First-principles data

Si, Sn–S defect pair (Sn$_\text{Si}$–S$_\text{Si}$)
functional: DFT-r2SCAN
lowest energy found at a separation of 3.85 Å relative to the nearest-neighbor pair (charge state +2): 0.43 eV
lowest energy found at a separation of 4.52 Å relative to the nearest-neighbor pair (charge state +2): 0.47 eV
lowest energy found at a separation of 5.45 Å relative to the nearest-neighbor pair (charge state +2): 0.46 eV

gallium nitride (GaN), Mg–Li defect pair (Mg$_\text{Ga}$–Li$_\text{Ga}$)
functional: DFT-r2SCAN
lowest energy found at a separation of 4.5 Å relative to the nearest-neighbor pair (charge state -3): -0.40 eV

4H-SiC (P6$_3$mc), B–B defect pair (B$_\text{Si}$–B$_\text{C}$)
functional: DFT-r2SCAN
lowest energy found at a separation of 3.61 Å relative to the nearest-neighbor pair (charge state -2): -0.10 eV

monoclinic HfO$_2$ (P2$_1$/c), Sn–N defect pair (Sn$_\text{Hf}$–N$_\text{O}$)
functional: DFT-r2SCAN
lowest energy found at a separation of 3.84 Å relative to the nearest-neighbor pair (charge state -1): 0.28 eV
lowest energy found at a separation of 4.02 Å relative to the nearest-neighbor pair (charge state -1): 0.31 eV
lowest energy found at a separation of 4.24 Å relative to the nearest-neighbor pair (charge state -1): 0.26 eV
lowest energy found at a separation of 4.36 Å relative to the nearest-neighbor pair (charge state -1): 0.27 eV
lowest energy found at a separation of 4.45 Å relative to the nearest-neighbor pair (charge state -1): 0.30 eV
lowest energy found at a separation of 4.49 Å relative to the nearest-neighbor pair (charge state -1): 0.28 eV

baddeleyite (ZrO$_2$), Nb–N defect pair (Nb$_\text{Zr}$–N$_\text{O}$)
functional: DFT-r2SCAN
lowest energy found at a separation of 4.63 Å relative to the nearest-neighbor pair (charge state 0): 0.43 eV
lowest energy found at a separation of 4.94 Å relative to the nearest-neighbor pair (charge state 0): 0.45 eV